DFT results

[r2SCAN+D3(BJ)] ordered WS1.5Te0.5 in Pmc2_1, No. 26: directionally averaged hole effective mass (harmonic mean) = 0.830 mₑ
[r²SCAN] ordered K0.5Rb0.5Au in Fm-3m, No. 225, neutral rubidium vacancy, supercell size: 32 atoms: average outward movement of the atoms coordinating the defect site = 0.120 Å, greatest distance moved by any host atom = 0.207 Å